crystal & system & functional & remark & charge state stable throughout the band gap of Si$_{0.75}$Ge$_{0.25}$ [e] \\
\hline
Ge on Si's site near the interface of pseudomorphic Si0.75Ge0.25 on Si(001) & 7.5 Å into the Si from interface 1, at a site bonded to 4 Si & r2SCAN meta-GGA & one site in one model; shallow levels aren't counted & 0.00 \\
interstitial O at the interface between SiO$_{2}$ and Si$_{0.75}$Ge$_{0.25}$(001) strained to the Si lattice & 1.0 Å into the Si0.75Ge0.25 from interface 2, bonded to 2 Si at charge 0 & HSE06 hybrid DFT & one site in one model; shallow levels aren't counted & 0.00 \\